Simulation summary

monoclinic Cd4Hg2Se5Te (Cm) was studied in r2SCAN (remark: doubtful: the gap is so narrow that the bands may be inverted), where its hole effective mass m_h* harmonically averaged over directions equals 0.124 m_0. Within PBEsol, CdMg2HgS3Se (Amm2) is found to have a hole effective mass m_h* harmonically averaged over directions of 0.382 m_0, a highest Γ-point phonon frequency of the simulation cell of 340.0 cm⁻¹ and an alloy formation enthalpy from the Amm2 parent compounds CdHg3S3Se and CdMg3S3Se of 8.493 meV atom⁻¹. Within r2SCAN+D3(BJ), monoclinic Sn2PtS6 (C2/m) (remark: doubtful) is found to have a hole effective mass m_h* harmonically averaged over directions of 0.844 m_0. rhombohedral InGaSSe2 (R3m) was studied in rev-vdW-DF2, where its hole effective mass m_h* harmonically averaged over directions equals 0.516 m_0. monoclinic ordered Zn0.5Hg1.5GeTe4 (C2) was studied in MS0 (remark: doubtful: the gap is so narrow that the bands may be inverted), where its hole effective mass m_h* harmonically averaged over directions equals 0.093 m_0. Y2Ga4ScAlN8 (Amm2) was studied in N12 (remark: doubtful), where its hole effective mass m_h* harmonically averaged over directions equals 2.289 m_0. monoclinic ordered ScSbSe1.5Te1.5 (Cm) was studied in rVV10, where its hole effective mass m_h* harmonically averaged over directions equals 0.280 m_0, its Hill shear modulus equals 20.32 GPa, its polycrystalline Young's modulus (Hill) equals 51.33 GPa and its Poisson's ratio (Hill) equals 0.263. Within LDA, Pb2Ca2SbBiS (I4mm) is found to have a hole effective mass m_h* harmonically averaged over directions of 0.209 m_0. Within r2SCAN, rhombohedral K2PbW2O8 (R-3m) is found to have a hole effective mass m_h* harmonically averaged over directions of 1.152 m_0. A 2D form of monoclinic ordered In0.5Ga0.5Se (C2/m) (2-layer) was studied in r2SCAN+D3(BJ), where its hole effective mass m_h* harmonically averaged over directions equals 3.473 m_0. Within rVV10, Mg2BrI3 (Pm) is found to have a hole effective mass m_h* harmonically averaged over directions of 0.672 m_0, a Hill shear modulus of 10.21 GPa, a polycrystalline Young's modulus (Hill) of 26.11 GPa and a Poisson's ratio (Hill) of 0.278. Within r2SCAN, monoclinic SrPb3Cu2O6 (C2) is found to have a hole effective mass m_h* harmonically averaged over directions of 0.354 m_0 and a maximum local spin moment of 0.449 μ_B. Within r2SCAN, SrGaF5 (C2/c) (remark: doubtful) is found to have a hole effective mass m_h* harmonically averaged over directions of 7.139 m_0. Within r2SCAN, monoclinic AcLaTl2Te3Se (Pm) is found to have a hole effective mass m_h* harmonically averaged over directions of 0.314 m_0, a Hill shear modulus of 16.27 GPa, a polycrystalline Young's modulus (Hill) of 40.88 GPa, an alloy formation enthalpy from the P2/m parent compounds AcLaTl2Se4 and AcLaTl2Te4 of 8.846 meV atom⁻¹, a Poisson's ratio (Hill) of 0.256 and a speed of sound (longitudinal, polycrystalline) of 2.719 km/s. Within r2SCAN+D3(BJ), a 2D form of alpha-zirconium nitride chloride (Pmmn) (2-layer) is found to have a hole effective mass m_h* harmonically averaged over directions of 0.486 m_0. Within GAM, monoclinic CsKO (C2/m) (remark: doubtful) is found to have a hole effective mass m_h* harmonically averaged over directions of 4.556 m_0. monoclinic ordered Mg0.75Hg0.25Se (Cm) was studied in r2SCAN, where its hole effective mass m_h* harmonically averaged over directions equals 0.342 m_0. Within r2SCAN, rhombohedral LiFeTi2O6 (R3) (remark: not the ground state) is found to have a hole effective mass m_h* harmonically averaged over directions of 2.035 m_0, a Hill shear modulus of 79.65 GPa, a polycrystalline Young's modulus (Hill) of 205.4 GPa, an elastic modulus C11 of 307.0 GPa, an elastic modulus C12 of 132.3 GPa and an elastic modulus C13 of 83.90 GPa. monoclinic ScGaSi2O7 (C2) was studied in PBEsol, where its hole effective mass m_h* harmonically averaged over directions equals 2.093 m_0, its Hill shear modulus equals 70.95 GPa, its polycrystalline Young's modulus (Hill) equals 186.9 GPa, its highest Γ-point phonon frequency of the simulation cell equals 1116 cm⁻¹, its Poisson's ratio (Hill) equals 0.317 and its speed of sound (longitudinal, polycrystalline) equals 8.221 km/s. Within r2SCAN, monoclinic Na3AgAl2B2S8 (C2) is found to have a hole effective mass m_h* harmonically averaged over directions of 1.177 m_0 and a median of the optical transition energies of 7.008 eV. Within mTASK, triclinic Zn3Cd3S4Se2 (P1) is found to have a hole effective mass m_h* harmonically averaged over directions of 0.464 m_0. monoclinic NaAuI3 (C2/m) was studied in WC (remark: doubtful), where its hole effective mass m_h* harmonically averaged over directions equals 1.028 m_0. monoclinic ordered MoSe0.75Te1.25 (Cm) was studied in GLLB-SC, where its hole effective mass m_h* harmonically averaged over directions equals 1.750 m_0. orthorhombic ordered Sn0.2Ge0.8Se0.5S0.1Te0.4 (Amm2) was studied in r2SCAN, where its hole effective mass m_h* harmonically averaged over directions equals 0.147 m_0.